| crystal | space group | case | method | remark | mean phonon-defect scattering rate from the force-constant change alone (2 THz) [ns⁻¹] | mean phonon-defect scattering rate from the force-constant change alone (3 THz) [ns⁻¹] | mean phonon-defect scattering rate from the force-constant change alone (4 THz) [ns⁻¹] | mean phonon-defect scattering rate from the force-constant change alone (6 THz) [ns⁻¹] | mean phonon-defect scattering rate from the force-constant change alone (8 THz) [ns⁻¹] | mean phonon-defect scattering rate from the force-constant change alone (12 THz) [ns⁻¹] |
|---|---|---|---|---|---|---|---|---|---|---|
| 3C-silicon carbide | F-43m, No. 216 | B at an interstitial site, charge +3, no free-carrier scattering, 1e20 defects/cm³ | HSE06 (partly with r2SCAN force constants) + T-matrix and Boltzmann transport | the same calculation in r2SCAN missed its lab check on dopants that give free carriers; the defect's scattering is probably a little low | 0.014 | 0.097 | 0.44 | 4.8 | 43 | 120 |